Simulation summary

formula  symmetry  system  observed  theory  remark  result
AlNbO3  P-62m  (10-12) surface  -  DFT (r2SCAN)  -  surface energy 2.09 J/m2
monoclinic samarium oxycarbonate  C2/c  (31-2) surface  -  DFT (r2SCAN)  -  surface energy 0.92 J/m2
hexagonal NdCsSe2  P63/mmc  -  -  r2SCAN+rVV10  -  volume 34.1 Å³/atom
Lu3Au3Sb4  I-43d  -  -  DFT (r2SCAN)  -  density 11.34 g/cm³; energy above competing phases -11 meV/atom; cohesive energy 4.13 eV/atom
ScRhTe  P63mc  (10-10) surface  -  DFT (r2SCAN)  -  work function 3.98 eV
zircon-type scandium vanadate  I41/amd  ion: H, by: interstitial, directions: 1  -  HSE06 (on a learned potential's structures, which DFT didn't relax again where its forces were small, with any size correction from that potential's own relaxations, and in HSE06's lattice)  -  migration barrier for interstitial H along the easiest path, by HSE06 0.34 eV
PbPa2O6  P-31m  -  -  r2SCANh  -  volume 17.1 Å³/atom
LaAg2GaSe4  I222  -  -  hybrid DFT (HSE06)  -  computed band gap 0.75 eV
Pt2OS  P-4m2  -  -  hybrid DFT (HSE06)  -  net moment 0.00 μB/atom
orthorhombic VTaO5  Pnma  (100) surface, slab: large  -  the study of adsorption in HSE06 (starting from r2SCAN+rVV10's structures)  -  adsorption energy of H by HSE06 -0.49 eV
La2CoScO6  P21/c  -  -  DFT (r2SCAN)  -  density 6.61 g/cm³; energy above competing phases -3 meV/atom; cohesive energy 6.57 eV/atom
monoclinic Th2LaC6  C2/c  -  -  DFT (r2SCAN)  -  bulk modulus 108 GPa
Hf2O2SeS  P4mm  interstitial H  -  r2SCAN+rVV10, against HSE06's band edges  -  defect's donor level, below the conduction-band bottom 0.29 eV; defect's acceptor level, above the valence-band top 1.52 eV; defect's deepest level, from the nearer band edge 0.29 eV; formation energy of interstitial H⁺ at the valence-band top 1.27 eV
rhombohedral NdTlS2  R-3m  -  -  hybrid DFT (HSE06)  4f levels left out  computed least direct gap 3.01 eV; computed band gap with spin-orbit coupling 2.15 eV
rhombohedral Be6ZnO7  R3  -  -  hybrid DFT (HSE06)  -  computed band gap 7.37 eV
Y3IrO6  R-3  (21-31) surface  -  r2SCAN+rVV10  may be polar  surface energy 1.52 J/m2
trigonal AlSi3C3N  P3m1  Sc_Si defect  -  r2SCAN, against HSE06's band edges  -  defect's acceptor level, above the valence-band top 0.76 eV; defect's deepest level, from the nearer band edge 0.76 eV; peak of the defect's emission 2.04 eV; defect's classical barrier to capture 2.92 eV
orthorhombic Rb2GeCl4  Pnma  -  -  r2SCAN+rVV10  -  hole self-trapping energy 1.10 eV; depth of the self-trapped hole's level 2.53 eV
vanadium dioxide(M1)  -  -  formation enthalpy -341.1 kcal/mol for V2O4 (α, 298 K)  r2SCAN+U  -  energy of formation -2.46 eV/atom
Na4RuIr3Si4  P-42m  -  -  r2SCANh  -  volume 19.0 Å³/atom
ScNb3O6  P63/mcm  -  -  DFT (r2SCAN)  -  computed band gap 1.12 eV
rhombohedral SnSrAs2  R-3m  (0001) surface  -  DFT (r2SCAN)  -  work function 4.03 eV
Ca4HfZr3S12  R3  -  -  DFT (r2SCAN)  -  energy of formation -2.03 eV/atom
orthorhombic WCs4As2Se2  Ccc2  -  -  DFT (r2SCAN)  -  density 4.44 g/cm³; cohesive energy 3.22 eV/atom